Simulation summary

Within r2SCAN+rVV10, tetragonal CdSnP2(110) on chalcopyrite MgGeAs2(110) is found to have a work of separation of 1.66 J/m², a shortest distance across of 2.33 Å and an interface dipole of 0.18 eV.
C49-TiSi2 on Si(110), with Ga segregation was studied in r2SCAN, where its interface energy equals 1.20 J/m².
Within r2SCAN with HSE06 band edges, ErSb on ZnS(110) (remark: this method failed a lab check: a barrier's change between two contacts on one III–V crystal; this method failed a lab check: a barrier's change between two nitrides or other such compounds on Si or Ge; 4f levels left out) is found to have an electron barrier of 1.82 eV and a hole barrier of 1.54 eV.
Within r2SCAN+rVV10 with HSE06 band edges, Pm-3m TmTl(100) on Fd-3m ZnAl2O4(100) (remark: this method failed a lab check: a barrier's change between two metals on one substrate; 4f levels left out) is found to have an electron barrier of 1.93 eV and a hole barrier of 4.11 eV.
the GaAs1−xPx (x = 0.125)–AlAs1−xPx (x = 0.3125) heterointerface, coherently strained to (001)-oriented GaAs was studied in HSE06 + SOC, where its electron barrier from the first layer into the second equals -0.129 eV, its hole barrier from the first layer into the second equals 0.658 eV, its calculated first layer's gap equals 1.401 eV and its calculated second layer's gap equals 1.930 eV.
Within r2SCAN, the NiGe/Ge interface with NiGe(101) ∥ Ge(111) (remark: an idealized interface; this method failed its lab check) is found to have an electron barrier of 0.25 eV and a hole barrier of 0.11 eV.
WIr3 on InP(001) was studied in r2SCAN with HSE06 band edges (remark: this method failed its lab check), where its electron barrier equals 0.31 eV and its hole barrier equals 1.02 eV.
Within r2SCAN with HSE06 band edges, PtGe2 on Ge(110) is found to have an electron barrier of 0.74 eV and a hole barrier of -0.08 eV.